When the C interstitial in the (101) twin boundary of TiSi2 with the C54 structure (most stable interstitial site, one solute atom per 0.80 nm², with a the shortest axis and c the longest) is calculated with DFT-r2SCAN (remark: not checked against measurements), the segregation energy from the TiSi2 lattice interior, interstitial reference site (negative = stable segregation) is -1.05 eV.